At the PET-MAD-S 1.6 (machine-learned potential) level, ordered Zr<sub>3</sub>Mo<sub>0.5</sub>W<sub>1.5</sub> (space group No. 38) shows an energy of formation of 0.2 eV per atom.
According to DFT-LDA, MoVSe4 (space group P-6m2) has an energy of formation of -0.7 eV per atom.
According to optB88-vdW, WMn2Pt (space group P4/mmm) has an energy of formation of -0.1 eV per atom.
At the HSE06 hybrid DFT level, Zr<sub>3</sub>WIn<sub>2</sub>C<sub>2</sub> (zirconium tungsten indium carbide) (space group No. 156) shows an energy of formation of -0.6 eV per atom.